Within HSE06, a Ge dangling bond (backed by two O and one Ge) with added NH2 near the interface of GeO2 on Ge(001) (model 2) (1.2 angstroms inside the GeO$_{2}$ (amorphous) from interface 1) (remark: one site in one model; the site was built around H, so may be tight; a lower structure may be missing; its depth differs with its charge; not checked against measurements) is found to have an energy of the passivation reaction with N$_{2}$ and H$_{2}$ molecules as atom reservoirs, Fermi level at the mid-gap of Ge, exothermic < 0 of -1.77 eV and an energy of passivation by NH$_{3}$ with elimination of 1/2 H$_{2}$ (E$_{F}$ midway between the Ge VBM and CBM, negative if exothermic) of -0.65 eV.
an O vacancy with added NH near the Al$_{2}$O$_{3}$/Si(001) interface (located 0.2 Å into the amorphous Al$_{2}$O$_{3}$ film from interface 1, the upper (001) silicon surface) was studied in HISS (remark: one site in one model; not checked against measurements), where its energy of the passivation reaction with N$_{2}$ and H$_{2}$ molecules as atom reservoirs, Fermi level at the mid-gap of Si, exothermic < 0 equals -2.16 eV and its passivation reaction energy (negative if exothermic) from NH$_{3}$, releasing H$_{2}$, Fermi level at mid-gap of Si equals -0.93 eV.
•Ge(Ge)_3 with added NH$_{2}$ near the interface between Al$_{2}$O$_{3}$ and Ge(001) (0.5 Å inside the Ge from interface 2, where its bottom (001) surface meets Al$_{2}$O$_{3}$) was studied in r2SCAN (remark: one site in one model; the site was built around H, so may be tight; a lower structure may be missing; its depth differs with its charge; not checked against measurements), where its energy of the passivation reaction with N$_{2}$ and H$_{2}$ molecules as atom reservoirs, Fermi level at the mid-gap of Ge, exothermic < 0 equals -1.05 eV and its energy of passivation by NH$_{3}$ with elimination of 1/2 H$_{2}$ (E$_{F}$ midway between the Ge VBM and CBM, negative if exothermic) equals -0.06 eV.
Within HSE06, a V_O–NH complex near the a-Al$_{2}$O$_{3}$/β-Ga$_{2}$O$_{3}$($\bar{2}$01) interface (1.1 Å from interface 1 on the β-Ga$_{2}$O$_{3}$ side) (remark: one site in one model; not checked against measurements) is found to have a passivation reaction energy (negative if exothermic) exchanging atoms with N2 molecules and H2 molecules (Fermi level at mid-gap of β-Ga2O3) of -1.09 eV and a passivation reaction energy (negative if exothermic) from NH3, releasing H2 (Fermi level at mid-gap of β-Ga2O3) of 0.03 eV.